Task: estimate the HSE06 on r²SCAN geometries result for a Zn atom (bonded to 4 O; 2.54 Å from the defect) at interstitial H (charge +1; as a hydroxyl; nearest metals Ga at 2.3 Å, Zn at 2.4 Å, Zn at 2.5 Å, Ga at 2.6 Å and Zn at 3.2 Å) in amorphous InGaZnO4 (cooled at 3 K/ps) (remark: such values missed their lab check; a learned potential made the glass).
Answer: nuclear quadrupole coupling constant C_Q of ⁶⁷Zn 28.9 MHz